Compound & Space group & System & Functional & Result \\
\hline
LiRe$_{2}$Al$_{5}$ & P4/mmm & face: (0 0 1) & a learned potential, on slabs that it relaxed and DFT didn't & area-weighted surface energy of the Wulff shape (MLIP-relaxed slabs, no DFT relaxation) 1.73 J/m^2; fractional contribution of the dominant facet family to the Wulff surface area, using MLFF-relaxed rather than DFT-relaxed slabs 29 %; equilibrium morphology flatness from MLFF-optimised slabs without DFT re-optimisation 1.26; elongation of the Wulff polyhedron based on surface slabs relaxed by a machine-learned force field instead of DFT 1; sphericity Ψ of the Wulff construction from slabs optimized with a machine-learned interatomic potential and not with DFT 0.93; Wulff area fraction of {001} from slabs relaxed with a machine-learned potential and not with DFT 29 % \\
InSiO$_{3}$ & C2/c & - & a learned potential, on slabs that it relaxed and DFT didn't & area-weighted surface energy of the Wulff shape (MLIP-relaxed slabs, no DFT relaxation) 0.57 J/m^2; fractional contribution of the dominant facet family to the Wulff surface area, using MLFF-relaxed rather than DFT-relaxed slabs 43 %; equilibrium morphology flatness from MLFF-optimised slabs without DFT re-optimisation 1.05; elongation of the Wulff polyhedron based on surface slabs relaxed by a machine-learned force field instead of DFT 1.16; sphericity Ψ of the Wulff construction from slabs optimized with a machine-learned interatomic potential and not with DFT 0.89 \\
Si$_{16}$O$_{31}$ & P312 & - & a learned potential, on slabs that it relaxed and DFT didn't & area-weighted surface energy of the Wulff shape (MLIP-relaxed slabs, no DFT relaxation) 0.81 J/m^2; fractional contribution of the dominant facet family to the Wulff surface area, using MLFF-relaxed rather than DFT-relaxed slabs 66 %; equilibrium morphology flatness from MLFF-optimised slabs without DFT re-optimisation 4.75; elongation of the Wulff polyhedron based on surface slabs relaxed by a machine-learned force field instead of DFT 1; sphericity Ψ of the Wulff construction from slabs optimized with a machine-learned interatomic potential and not with DFT 0.64 \\
gadolinium molybdate (Gd$_{2}$Mo$_{3}$O$_{12}$) & P2$_{1}$3 & - & a learned potential, on slabs that it relaxed and DFT didn't & area-weighted surface energy of the Wulff shape (MLIP-relaxed slabs, no DFT relaxation) 0.63 J/m^2; fractional contribution of the dominant facet family to the Wulff surface area, using MLFF-relaxed rather than DFT-relaxed slabs 51 %; equilibrium morphology flatness from MLFF-optimised slabs without DFT re-optimisation 1; elongation of the Wulff polyhedron based on surface slabs relaxed by a machine-learned force field instead of DFT 1; sphericity Ψ of the Wulff construction from slabs optimized with a machine-learned interatomic potential and not with DFT 0.95 \\
Ga$_{3}$Ge$_{2}$As$_{3}$ & I2$_{1}$3 & - & a learned potential, on slabs that it relaxed and DFT didn't & area-weighted surface energy of the Wulff shape (MLIP-relaxed slabs, no DFT relaxation) 0.92 J/m^2; fractional contribution of the dominant facet family to the Wulff surface area, using MLFF-relaxed rather than DFT-relaxed slabs 72 %; equilibrium morphology flatness from MLFF-optimised slabs without DFT re-optimisation 1; elongation of the Wulff polyhedron based on surface slabs relaxed by a machine-learned force field instead of DFT 1; sphericity Ψ of the Wulff construction from slabs optimized with a machine-learned interatomic potential and not with DFT 0.95 \\
Fe$_{4}$Ga$_{4}$B & P4/mcc & - & a learned potential, on slabs that it relaxed and DFT didn't & area-weighted surface energy of the Wulff shape (MLIP-relaxed slabs, no DFT relaxation) 1.40 J/m^2; fractional contribution of the dominant facet family to the Wulff surface area, using MLFF-relaxed rather than DFT-relaxed slabs 36 %; equilibrium morphology flatness from MLFF-optimised slabs without DFT re-optimisation 1; elongation of the Wulff polyhedron based on surface slabs relaxed by a machine-learned force field instead of DFT 1.14; sphericity Ψ of the Wulff construction from slabs optimized with a machine-learned interatomic potential and not with DFT 0.95 \\
CaNi$_{3}$O$_{6}$ & P6$_{3}$/m & - & a learned potential, on slabs that it relaxed and DFT didn't & area-weighted surface energy of the Wulff shape (MLIP-relaxed slabs, no DFT relaxation) 1.17 J/m^2; fractional contribution of the dominant facet family to the Wulff surface area, using MLFF-relaxed rather than DFT-relaxed slabs 33 %; equilibrium morphology flatness from MLFF-optimised slabs without DFT re-optimisation 1; elongation of the Wulff polyhedron based on surface slabs relaxed by a machine-learned force field instead of DFT 1.06; sphericity Ψ of the Wulff construction from slabs optimized with a machine-learned interatomic potential and not with DFT 0.96 \\
Bi$_{12}$NbO$_{20}$ & I23 & - & a learned potential, on slabs that it relaxed and DFT didn't & area-weighted surface energy of the Wulff shape (MLIP-relaxed slabs, no DFT relaxation) 0.53 J/m^2; fractional contribution of the dominant facet family to the Wulff surface area, using MLFF-relaxed rather than DFT-relaxed slabs 80 %; equilibrium morphology flatness from MLFF-optimised slabs without DFT re-optimisation 1; elongation of the Wulff polyhedron based on surface slabs relaxed by a machine-learned force field instead of DFT 1; sphericity Ψ of the Wulff construction from slabs optimized with a machine-learned interatomic potential and not with DFT 0.97 \\
YTeCl & Pnma & - & a learned potential, on slabs that it relaxed and DFT didn't & area-weighted surface energy of the Wulff shape (MLIP-relaxed slabs, no DFT relaxation) 0.26 J/m^2; fractional contribution of the dominant facet family to the Wulff surface area, using MLFF-relaxed rather than DFT-relaxed slabs 47 %; equilibrium morphology flatness from MLFF-optimised slabs without DFT re-optimisation 2.01; elongation of the Wulff polyhedron based on surface slabs relaxed by a machine-learned force field instead of DFT 1.61; sphericity Ψ of the Wulff construction from slabs optimized with a machine-learned interatomic potential and not with DFT 0.77 \\
Ba$_{3}$Ti$_{2}$O$_{5}$Br$_{2}$ & I4/mmm & - & a learned potential, on slabs that it relaxed and DFT didn't & area-weighted surface energy of the Wulff shape (MLIP-relaxed slabs, no DFT relaxation) 0.37 J/m^2; fractional contribution of the dominant facet family to the Wulff surface area, using MLFF-relaxed rather than DFT-relaxed slabs 68 %; equilibrium morphology flatness from MLFF-optimised slabs without DFT re-optimisation 4.34; elongation of the Wulff polyhedron based on surface slabs relaxed by a machine-learned force field instead of DFT 1; sphericity Ψ of the Wulff construction from slabs optimized with a machine-learned interatomic potential and not with DFT 0.66 \\
Rh5HgSn6 & P4/mmm & - & a learned potential, on slabs that it relaxed and DFT didn't & area-weighted surface energy of the Wulff shape (MLIP-relaxed slabs, no DFT relaxation) 0.74 J/m^2; fractional contribution of the dominant facet family to the Wulff surface area, using MLFF-relaxed rather than DFT-relaxed slabs 52 %; equilibrium morphology flatness from MLFF-optimised slabs without DFT re-optimisation 1.56; elongation of the Wulff polyhedron based on surface slabs relaxed by a machine-learned force field instead of DFT 1; sphericity Ψ of the Wulff construction from slabs optimized with a machine-learned interatomic potential and not with DFT 0.83 \\
CdB$_{14}$As$_{4}$P$_{12}$ & P$\bar{4}$2m & - & a learned potential, on slabs that it relaxed and DFT didn't & area-weighted surface energy of the Wulff shape (MLIP-relaxed slabs, no DFT relaxation) 1.50 J/m^2; fractional contribution of the dominant facet family to the Wulff surface area, using MLFF-relaxed rather than DFT-relaxed slabs 46 %; equilibrium morphology flatness from MLFF-optimised slabs without DFT re-optimisation 1.91; elongation of the Wulff polyhedron based on surface slabs relaxed by a machine-learned force field instead of DFT 1; sphericity Ψ of the Wulff construction from slabs optimized with a machine-learned interatomic potential and not with DFT 0.85 \\
NaSn$_{2}$Sb$_{2}$ & R$\bar{3}$m & - & a learned potential, on slabs that it relaxed and DFT didn't & area-weighted surface energy of the Wulff shape (MLIP-relaxed slabs, no DFT relaxation) 0.50 J/m^2; fractional contribution of the dominant facet family to the Wulff surface area, using MLFF-relaxed rather than DFT-relaxed slabs 53 %; equilibrium morphology flatness from MLFF-optimised slabs without DFT re-optimisation 1.03; elongation of the Wulff polyhedron based on surface slabs relaxed by a machine-learned force field instead of DFT 1; sphericity Ψ of the Wulff construction from slabs optimized with a machine-learned interatomic potential and not with DFT 0.95 \\
In2O3 & Pbcn & - & a learned potential, on slabs that it relaxed and DFT didn't & area-weighted surface energy of the Wulff shape (MLIP-relaxed slabs, no DFT relaxation) 1.62 J/m^2; fractional contribution of the dominant facet family to the Wulff surface area, using MLFF-relaxed rather than DFT-relaxed slabs 25 %; equilibrium morphology flatness from MLFF-optimised slabs without DFT re-optimisation 1.06; elongation of the Wulff polyhedron based on surface slabs relaxed by a machine-learned force field instead of DFT 1.01; sphericity Ψ of the Wulff construction from slabs optimized with a machine-learned interatomic potential and not with DFT 0.97 \\
La$_{2}$Ta$_{2}$O$_{7}$Br$_{2}$ & C2/m & - & a learned potential, on slabs that it relaxed and DFT didn't & area-weighted surface energy of the Wulff shape (MLIP-relaxed slabs, no DFT relaxation) 0.53 J/m^2; fractional contribution of the dominant facet family to the Wulff surface area, using MLFF-relaxed rather than DFT-relaxed slabs 40 %; equilibrium morphology flatness from MLFF-optimised slabs without DFT re-optimisation 1.08; elongation of the Wulff polyhedron based on surface slabs relaxed by a machine-learned force field instead of DFT 1.62; sphericity Ψ of the Wulff construction from slabs optimized with a machine-learned interatomic potential and not with DFT 0.80 \\
SrZn$_{4}$S$_{5}$ & P2$_{1}$3 & - & a learned potential, on slabs that it relaxed and DFT didn't & area-weighted surface energy of the Wulff shape (MLIP-relaxed slabs, no DFT relaxation) 0.65 J/m^2; fractional contribution of the dominant facet family to the Wulff surface area, using MLFF-relaxed rather than DFT-relaxed slabs 39 %; equilibrium morphology flatness from MLFF-optimised slabs without DFT re-optimisation 1; elongation of the Wulff polyhedron based on surface slabs relaxed by a machine-learned force field instead of DFT 1; sphericity Ψ of the Wulff construction from slabs optimized with a machine-learned interatomic potential and not with DFT 0.97 \\